DFT results

Li2Mn3Te4 (Cm)
functional: SCAN
net spin moment: 1.67 μ_B/atom

SrAgVTe3 (P21/m), (100) surface, t_film = 7.6 Å
functional: PBEsol
net spin moment: 0.33 μ_B/atom

Fe2Pd8Ag (C2/m)
functional: PBEsol+SOC
net spin moment: 0.78 μ_B/atom

CoNiCu (P4mm)
functional: LDA
net spin moment: 0.73 μ_B/atom

WMoCr, (100)-cut slab, ca. 9 Å thick, in the ordered crystal's own setting, outermost Cr sites occupied by Fe
functional: r2SCAN
net spin moment: 0.16 μ_B/atom

MnFe (R-3m)
functional: PBEsol
net spin moment: 1.51 μ_B/atom

Fe5Pt2PdNi2 (Pmmm), (110) surface, t_film = 4.3 Å
functional: PBEsol
net spin moment: 1.75 μ_B/atom

Zr2CoGa3 (P63/mmc), (10-10) surface, t_film = 4.5 Å
functional: EV93
net spin moment: 0.34 μ_B/atom

Na3ErCl6 (P21/c)
functional: HSE06
net spin moment: 0.30 μ_B/atom

Rh6CoPt2, (100)-cut slab, ca. 11 Å thick, in the ordered crystal's own setting, outermost Rh sites occupied by Cu
functional: HSE06
net spin moment: 0.72 μ_B/atom

RhNiCu2 (I-4m2), (100) surface, t_film = 5.5 Å
functional: r2SCAN
net spin moment: 0.44 μ_B/atom

TaMoFe4 (P-3m1), (10-10) surface, t_film = 8.1 Å
functional: r2SCAN
remark: doubtful
net spin moment: 1.41 μ_B/atom